Calculated properties

Formula, System, Method, Remark, Vacuum level at the polarization's positive face minus that at its negative face [eV]
"freestanding (001)-oriented ZrO2 thin film 6 cation layers thick, cut from the ferroelectric orthorhombic Pca2_1 phase", "polar axis along c, 1×2 cell, OH⁻ added to the positive face and H⁺ to the negative face, 2 of each per 53 Å² cell", r2SCAN on r2SCAN+rVV10 geometries, not checked against measurements; sensitive to the arrangement of H, 0.90
a free-standing (011) film of 8 cation layers cut from polar orthorhombic (Pca21) HfO2, "polar axis c, with 1 H2O taken up on each face and 1 × (H⁺ taken off on the positive face and H⁺ added on the negative face) per 37 Å² cell", r2SCAN+rVV10, not checked against measurements; sensitive to the arrangement of H, 0.34
"freestanding (100)-oriented Hf0.5Zr0.5O2 thin film 6 cation layers thick, cut from the ferroelectric orthorhombic Pca2_1 phase", "polar along c, Hf and Zr ordered in alternate layers, after adsorption of 2 HCl on each face of the 26 Å² cell", r2SCAN on r2SCAN+rVV10 geometries, not checked against measurements; sensitive to the arrangement of H, -0.24